Simulation summary

ordered Ta0.5Nb1.5CN (P-6m2, #187)
functional: PET-OMat-S (machine-learned potential)
elastic constant C44: 123.9 GPa
Poisson's ratio (Hill average): 0.288
longitudinal speed of sound in a polycrystal: 7.215 km/s
transverse speed of sound in a polycrystal: 3.940 km/s
elastic Debye temperature: 586.5 K

Ni-Al compound Ni2Al5 (C2/c, #15), (001) surface, 16.5 Å thick layer
functional: r2SCAN
remark: doubtful: it includes the strain energy of another functional's geometry
surface energy: 1.74 J/m²

Ir2S3 (Pbcn), Pb substituting for Ir, 1 in 16
functional: r2SCAN+rVV10
substitution energy: 2.42 eV

CuC3NH4I, neutral vacant H site (Va(H)) (site 4 of 4) in a sheet, 40-atom supercell
functional: PBEsol
calculated gap between filled and empty levels: 0.035 eV

In8P4As3Sb (P3m1), neutral In-on-P antisite (site 4 of 4), 48-atom cell, from the pure elements
functional: LDA
remark: doubtful: it includes the strain energy of another functional's geometry
formation energy: 1.65 eV

Ag-Cu compound Ag2Cu (P4/nmm, #129), (001) surface, 11.1 Å thick layer
functional: LDA
calculated band gap: 0.00 eV

Ag3AsS4(100) surface (Pmn21, #31), 3.9 Å thick layer
functional: r2SCAN
surface energy: 0.43 J/m²

HgZn5Se6 (mercury zinc selenide) (P1, #1), Al on the Zn site (Al(Zn)) (site 1 of 5), substituted fraction x = 1/20
functional: PBEsol+D3
remark: doubtful: it includes the strain energy of another functional's geometry
substitution energy: 0.58 eV